Calculated properties

IrPd₄Pt₄ (I4/mmm, no. 139)
functional: r²SCAN
field gradient Vzz (Ir): -0.93 ×10²¹ V/m²
field gradient's asymmetry (Ir): 0.00
quadrupole coupling size (Ir): 18.3 MHz
highest NQR line (Ir): 9.15 MHz
field gradient's asymmetry (Pd): 0.50

La₂RhAl₄Ge₂ (I4/mmm, no. 139)
functional: r²SCAN
nearest neighbours (Rh–Al): 2.52 Å
nearest neighbours (Al–Ge): 2.80 Å
nearest neighbours (La–Ge): 3.10 Å